First-principles data

wolframite-type MnMoO4 in P2/c, -0.75% biaxial strain in the (001) plane by MS-PBEl → largest spin moment on one atom 4.397 μB, energy relative to the unstrained cell 0.854 meV/atom, mean in-plane stress, positive in tension -0.889 GPa
CsTlMnCl4Br2 in I-4m2 by r2SCAN → largest spin moment on one atom 3.124 μB
Li3CrH6 in C2/m by vdW-DF2 → largest spin moment on one atom 2.794 μB
Cs2FeBrF6 in I4/mmm, +2.4% uniaxial strain along [110] by rMS-RPBEl → largest spin moment on one atom 2.762 μB
double perovskite La2FeCoO6 in R-3, uniaxial strain ε = -1.5% along [0001] by BLYP → largest spin moment on one atom 3.540 μB
BiVF6 in R-3, on the lattice of BiCrF6 by TASK → largest spin moment on one atom 1.967 μB
Ca2IrZnO6 in C2/m by HSE06 → largest spin moment on one atom 1.679 μB
La2NiVO6 in R-3 by r²SCAN+rVV10 (remark: not the ground state) → largest spin moment on one atom 1.647 μB
Rb3CrO8 in I-42m, at the lattice parameters of K3CrO8 by HSE06 → largest spin moment on one atom 1.086 μB
Sr2MnZnO2SeS in P3m1 by r2SCAN → largest spin moment on one atom 4.363 μB
InZnVF6 in P312, FM by LDA → largest spin moment on one atom 1.838 μB
rhombohedral BiFeO3 in R3c, +6.75% shear strain between [1-100] and [0001] by r2SCAN → largest spin moment on one atom 3.949 μB, energy relative to the unstrained cell 6.238 meV/atom, shear stress 2.264 GPa [experiment: unstrained BiFeO3 (R3c): ordered moment = 3.8 μB (for Fe, approximate)]
BaMnOsO6 in P312 by PBEsol → largest spin moment on one atom 2.378 μB
KMoOsO6 in P312 by r2SCAN (remark: doubtful: two programs disagree under PBEsol) → largest spin moment on one atom 2.062 μB
Gd3RuO7 in Cmcm by PBEsol → largest spin moment on one atom 6.796 μB
AuFeClBr3 in P1 by r²SCANh → largest spin moment on one atom 3.915 μB
CrPt2In in P4/mmm, biaxial ε_∥ = -1.2%, (001) plane by WC → largest spin moment on one atom 3.710 μB
β-Pu2O3 by r²SCAN+SOC → largest spin moment on one atom 4.807 μB, largest orbital moment on one atom, in size 1.298 μB [experiment: ordered moment = 0.85 μB (β, hexagonal La2O3 type, for Pu)]
WNi7 in Fm-3m, uniaxial strain ε = +0.8% along [111] by r2SCAN (remark: doubtful) → largest spin moment on one atom 0.877 μB
Hf6MnAsP in P-6, opposite spins on successive (0001) layers by PBEsol (remark: doubtful) → largest spin moment on one atom 0.000 μB, energy relative to the ferromagnetic start 22.12 meV per Mn atom
Zn3MnO4 in Pmmm by WC → largest spin moment on one atom 4.227 μB
C32H22CuN8O4S4 in P1 by PBEsol+D3(BJ) → largest spin moment on one atom 0.325 μB
VCl3, nanosheet, at the lattice parameters of TiCl3 by r2SCAN → largest spin moment on one atom 1.881 μB
U3ReO12 in Im-3m by HSE06 → largest spin moment on one atom 0.250 μB